First-principles data

| crystal | system | theory | remark | result |
|---|---|---|---|---|
| bare molybdenum(110) | reaction [C4H10O3P]* + Mo(CO)6 → [C4H10O3P]Mo(CO)5* + CO at a full inhibitor layer of butylphosphonic acid (bound by BuPO3H2 → PC4H10O3* + ½ H2; 5.9 per nm²), less one molecule per cell,, 1.54 nm² cell | rev-vdW-DF2//r2SCAN+rVV10 | not checked against measurements; from a constrained structure, not a true saddle; the reference layer relaxed to a lower form | transition-state energy relative to the separated reactants 5.70 eV; activation barrier from the adsorbed state 6.05 eV |
| BPSG (Si$_{28}$B$_6$P$_4$O$_{75}$ model, Si:B:P = 14:3:2) | reaction Si-O + H2O → Si-OH + H-O of one molecule with one Si-O bond, at one 1.62 Å bond picked for a low transition state, with the attacked Si bonded to 4 O, and the leaving O to 2 Si at an angle of 133° to the bond | rev-vdW-DF2 on r2SCAN+rVV10 geometries | barely checked against measurements; the glass is a bond-switching model; probably about 0.2 eV too low, to judge by coupled cluster on molecules | energy of the transition state with respect to the separated reactants (free molecule and glass) 0.29 eV; activation barrier ΔE‡ referenced to the molecule's most stable precursor state at the bond 1.24 eV |
| Si(100)-(2×1), with one H on each dimer atom | reaction Si-H* + Mo(NMe2)4 → Si-Mo(NMe2)3* + HNMe2 (Mo(NMe2)4 = tetrakis(dimethylamido)molybdenum), 1.18 nm² cell | HSE06-D3(BJ)//r2SCAN+rVV10 | r2SCAN+rVV10 missed its lab check on barriers; a higher saddle may lie on the way | transition-state energy relative to the separated reactants -0.18 eV |
| a-Al$_2$O$_3$ (7.2 OH/nm²) | reaction Mo(CO)6 → Mo(CO)5* + CO at a full inhibitor layer of (dimethylamino)dimethyl(octyl)silane (bound by SiMe2(nOct)(NMe2) + H* → SiC10H23* + C2H7N; 2.7 per nm²), less one molecule per cell,, 1.11 nm² cell | HSE06-D3(BJ)//r2SCAN+rVV10 | not checked against measurements; an unconfirmed saddle; one patch of a glass that a learned potential made; the slab has a lower form | transition-state energy relative to the separated reactants 1.20 eV; activation barrier from the adsorbed state 1.82 eV |
| bare ruthenium(0001) | reaction RuO4 → RuO3* + O* at a full inhibitor layer of (dimethylamino)trimethylsilane (bound by SiMe3(NMe2) → SiC5H14N* + ½ H2; 1.9 per nm²), 1.57 nm² cell | optB88-vdW//r2SCAN+rVV10 | not checked against measurements; from a constrained structure, not a true saddle; the inhibitors move aside, over an unknown barrier | transition-state energy relative to the separated reactants -3.96 eV; increase in TS energy caused by the inhibitor, relative to the uninhibited surface, each at its best site 0.60 eV |
| bare Cu(111) | reaction Hf(NEtMe)4 → Hf(NEtMe)3* + NEtMe* (Hf(NEtMe)4 = tetrakis(ethylmethylamido)hafnium) at a full inhibitor layer of pyridine (bound by pyridine → C5H4N* + ½ H2; 4.7 per nm²), less one molecule per cell,, 1.48 nm² cell | r2SCAN+rVV10 | not checked against measurements; from a constrained structure, not a true saddle | transition-state energy relative to the separated reactants 2.37 eV; activation barrier from the adsorbed state 3.51 eV; increase in TS energy caused by the inhibitor, relative to the uninhibited surface, each at its best site 3.89 eV |
| organosilicate glass (SiCOH) with one methyl group to each Si (modelled as Si22C22O33H66) | reaction Si-CH3 + HF → Si-F + CH4 of one molecule with one Si-CH3 bond, at one 1.84 Å bond picked as typical, with the attacked Si bonded to 3 O and 1 C, and the leaving C to 3 H and 1 Si at angles of 110°, 111° and 112° to the bond | r2SCAN+rVV10 | barely checked against measurements; the glass is a bond-switching model; probably about 0.2 eV too low, to judge by coupled cluster on molecules | energy of the transition state with respect to the separated reactants (free molecule and glass) 1.39 eV; activation barrier ΔE‡ referenced to the molecule's most stable precursor state at the bond 1.91 eV |
| a-SiO$_2$ (4.1 OH/nm²) | reaction O-[C4H12NSi]* + Hf(OtBu)4 → O-Hf(OtBu)3* + [C4H12NSi]OtBu (Hf(OtBu)4 = tetrakis(tert-butoxo)hafnium) at a full inhibitor layer of bis(dimethylamino)dimethylsilane (bound by SiMe2(NMe2)2 + H* → SiC4H12N* + C2H7N; 2.1 per nm²), 1.45 nm² cell | ωB97M-V//r2SCAN+rVV10 | not checked against measurements; one patch of a glass that a learned potential made; the slab has a lower form | transition-state energy relative to the separated reactants 1.57 eV; reaction energy with the products still adsorbed, referenced to the separated reactants 0.75 eV; energy of the separated products relative to the separated reactants 0.10 eV |
| bare TiN(100) slab | reaction Mo(PhEt)2 → Mo(PhEt)* + PhEt* (Mo(PhEt)2 = bis(ethylbenzene)molybdenum) at a full inhibitor layer of butanethiol (bound by BuSH → C4H9S* + ½ H2; 5.6 per nm²), less one molecule per cell,, 1.78 nm² cell | r2SCAN+rVV10 | not checked against measurements; a structure isn't fully relaxed; from a constrained structure, not a true saddle; the inhibitors move aside, over an unknown barrier; the reference layer relaxed to a lower form | transition-state energy relative to the separated reactants 7.75 eV; increase in TS energy caused by the inhibitor, relative to the uninhibited surface, each at its best site 7.78 eV |
| bare tungsten(110) | reaction AlCl3 → AlCl2* + Cl* at a full inhibitor layer of (dimethylamino)trimethylsilane (bound by SiMe3(NMe2) → SiC5H14N* + ½ H2; 2.0 per nm²), 1.48 nm² cell | rev-vdW-DF2//r2SCAN+rVV10 | not checked against measurements; the inhibitors move aside, over an unknown barrier; the top may be a constrained point on the way into the layer | transition-state energy relative to the separated reactants -0.65 eV |
| bare C54-TiSi2(001) | reaction HfCp2Cl2 → Hf(C5H5)2Cl* + Cl* (HfCp2Cl2 = dichlorobis(cyclopentadienyl)hafnium), 1.57 nm² cell | optB88-vdW//r2SCAN+rVV10 | r2SCAN+rVV10 missed its lab check on barriers; the slab has a lower form | transition-state energy relative to the separated reactants -1.88 eV |
| bare iridium(111) | reaction MoOCl4 → MoOCl3* + Cl*, 1.02 nm² cell | optB88-vdW//r2SCAN+rVV10 | r2SCAN+rVV10 missed its lab check on barriers; other bonds change too | transition-state energy relative to the separated reactants -2.56 eV |
| a-HfO$_2$ (6.7 OH/nm²) | reaction O-H* + Hf(NMe2)4 → O-Hf(NMe2)3* + HNMe2 (Hf(NMe2)4 = tetrakis(dimethylamido)hafnium) at a full inhibitor layer of hexamethyldisilazane (bound by SiMe3(NHSiMe3) + H* → SiC3H9* + SiC3H11N; 2.5 per nm²), 1.19 nm² cell | rev-vdW-DF2//r2SCAN+rVV10 | not checked against measurements; one patch of a glass that a learned potential made; the top may be a constrained point on the way into the layer | transition-state energy relative to the separated reactants 0.90 eV; activation barrier from the adsorbed state 1.59 eV; increase in TS energy caused by the inhibitor, relative to the uninhibited surface, each at its best site 2.57 eV |
| amorphous SiO$_2$ network averaging 1/6 OH group per Si atom (model stoichiometry Si$_{36}$O$_{75}$H$_6$) | reaction Si-O + HCl → Si-Cl + H-O of one molecule with one Si-O bond, at one 1.6 Å bond picked as typical, with the attacked Si bonded to 4 O, and the leaving O to 2 Si at an angle of 150° to the bond | PBE0-D3(BJ) on r2SCAN+rVV10 geometries | barely checked against measurements; the glass is a bond-switching model; probably about 0.2 eV too low, to judge by coupled cluster on molecules | energy of the transition state with respect to the separated reactants (free molecule and glass) 1.72 eV; activation barrier ΔE‡ referenced to the molecule's most stable precursor state at the bond 2.15 eV |
| OSG (SiCOH) with a Si-CH$_2$-Si to Si-O-Si ratio of 1:3 (Si$_{32}$C$_{16}$O$_{48}$H$_{32}$ cell) | reaction Si-O + HF → Si-F + H-O of one molecule with one Si-O bond, at one 1.62 Å bond picked as typical, with the attacked Si bonded to 4 O, and the leaving O to 2 Si at an angle of 144° to the bond | PBE0-D3(BJ) on r2SCAN+rVV10 geometries | barely checked against measurements; the glass is a bond-switching model; probably about 0.2 eV too low, to judge by coupled cluster on molecules | energy of the transition state with respect to the separated reactants (free molecule and glass) 1.08 eV; activation barrier ΔE‡ referenced to the molecule's most stable precursor state at the bond 1.54 eV |
| a-InGaZnO$_4$ with 6.9 OH/nm² | reaction O-TaCl4* + H2O → O-TaCl3(OH)* + HCl (co-reactant's ligand exchange; following O-H* + TaCl5 → O-TaCl4* + HCl; the grafted Ta is bonded to one O and one OH of the surface), 1.16 nm² cell | RPBE//r2SCAN+rVV10 | r2SCAN+rVV10 missed its lab check on barriers; a higher saddle may lie on the way; one patch of a glass that a learned potential made | transition-state energy relative to the separated reactants 0.47 eV; reverse barrier from an intermediate 0.39 eV |
| OH- and NH-terminated β-Si$_3$N$_4$(0001) (6.0 OH/nm², 6.0 NH/nm²) | reaction O-H* + Ru(tmm)(CO)3 → O-Ru(CO)3(tmm·H)* (Ru(tmm)(CO)3 = tricarbonyl(trimethylenemethane)ruthenium) at a full inhibitor layer of (dimethylamino)trimethylsilane (bound by SiMe3(NMe2) + H* → SiC3H9* + C2H7N; 2.0 per nm²), less one molecule per cell,, 1.50 nm² cell | optB88-vdW//r2SCAN+rVV10 | not checked against measurements; the slab has a lower form | transition-state energy relative to the separated reactants 0.49 eV; activation barrier from the adsorbed state 1.34 eV; increase in TS energy caused by the inhibitor, relative to the uninhibited surface, each at its best site -0.19 eV; reaction energy with the products still adsorbed, referenced to the separated reactants -0.81 eV |
| Cu2O(100) with 5.6 bridging OH per nm² (a model of copper's native oxide) | reaction O-H* + Ru(cymene)(chd) → O-Ru(cymene)(chd·H)* (Ru(cymene)(chd) = (1,3-cyclohexadiene)(p-cymene)ruthenium), 1.43 nm² cell | r2SCAN+rVV10 | this method missed its lab check on barriers; a lower path may exist | transition-state energy relative to the separated reactants -0.01 eV |
| hydroxylated ($\bar{1}$11) surface of monoclinic ZrO$_2$, bearing 4.5 bridging OH groups per square nanometre | reaction O-H* + HfCl4 → O-HfCl3* + HCl (first ligand exchange), 1.33 nm² cell | ωB97M-V//r2SCAN+rVV10 | r2SCAN+rVV10 missed its lab check on barriers | transition-state energy relative to the separated reactants -2.40 eV; reverse barrier from an intermediate 1.13 eV; effective energy barrier including the desorption step (largest climb from any state to any later state) 1.36 eV |
| borosilicate glass with four B to 15 Si (modelled as Si30B8O72) | reaction Si-O + HF → Si-F + H-O of one molecule with one Si-O bond, lowest found in a search over such bonds | r2SCAN on r2SCAN+rVV10 geometries | barely checked against measurements; the glass is a bond-switching model; probably about 0.2 eV too low, to judge by coupled cluster on molecules | energy of the transition state with respect to the separated reactants (free molecule and glass) 0.69 eV |
| amorphous Al2SiO5 | reaction Al-O + HF → Al-F + H-O of one molecule with one Al-O bond, at one 1.8 Å bond picked as typical, with the attacked Al bonded to 4 O, and the leaving O to 1 Si and 2 Al at angles of 92° and 138° to the bond | rev-vdW-DF2 on r2SCAN+rVV10 geometries | barely checked against measurements; a learned potential made the glass; other bonds change too; probably about 0.2 eV too low, to judge by coupled cluster on molecules; the search is unsure in glasses with a metal | energy of the transition state with respect to the separated reactants (free molecule and glass) 1.29 eV; activation barrier ΔE‡ referenced to the molecule's most stable precursor state at the bond 0.41 eV |
| non-crystalline GeO$_2$ | reaction Ge-O + HF → Ge-F + H-O of one molecule with one Ge-O bond, at one 1.76 Å bond picked as typical, with the attacked Ge bonded to O at 1.74, O at 1.76, O at 1.76 and O at 1.77 Å, and the leaving O to 2 Ge at an angle of 126° to the bond | r2SCAN on r2SCAN+rVV10 geometries | barely checked against measurements; a learned potential made the glass; probably about 0.2 eV too low, to judge by coupled cluster on molecules; the attacked bond doesn't fully break | energy of the transition state with respect to the separated reactants (free molecule and glass) 0.52 eV; activation barrier ΔE‡ referenced to the molecule's most stable precursor state at the bond 0.84 eV |